Simulation summary

| compound | symmetry | case | theory | remark | result |
|---|---|---|---|---|---|
| orthorhombic Ag2SnTe3 | Cmc21 | (110)-oriented surface, 13.5 Å thick layer | DFT-HSE06 | - | average nearest-neighbor distance 2.734 Å; extent of the slab's atomic coordinates along the surface normal 11.98 Å; separation of the closest pair of atoms 2.662 Å |
| rhombohedral RhPt3Sb8 | R-3 | - | DFT-r2SCAN | - | volume per atom 22.7 Å³ per atom |
| orthorhombic Ti5Ga2Sn | Fmmm | Sb-for-Sn substitution (Sb_Sn), 1/4 substitution | DFT-HSE06 | - | electronic DOS in a window of about ±0.4 eV centered on the Fermi energy 0.727 states/eV per atom |
| Ga5PAs2Sb2 | Cm | (010) surface, 8.2 Å film | DFT-r2SCAN | - | average nearest-neighbor distance 2.442 Å; extent of the slab's atomic coordinates along the surface normal 7.082 Å; separation of the closest pair of atoms 2.322 Å |
| trigonal RuAgF6 | P-31c | Ir-for-Ru substitution (Ir_Ru), 1/6 substitution | optB88-vdW | doubtful: it includes the strain energy of another functional's geometry | ΔE_sub 1.70 eV |
| tetragonal ScZrZn2 | P4/mmm | (110)-oriented surface, 11.5 Å thick layer | DFT-PBEsol | - | E_surf 1.59 J m⁻² |
| LuHCl | - | C substituting for H in a sheet, 1 in 8 | HSE12 | doubtful: the run may have ended in a false, metastable or unconverged electronic or spin state | ionization potential 4.12 eV |
| Na3BiO4 | I4/mmm | - | mBJ | - | strong optical absorption onset E_onset at 10 μm⁻¹ 2.745 eV; optical reflectance for 589 nm light 13.21 %; refractive index at 589 nm 2.142; k at 589 nm 0.000; refractive index at 193 nm 1.499; k at 193 nm 1.072 |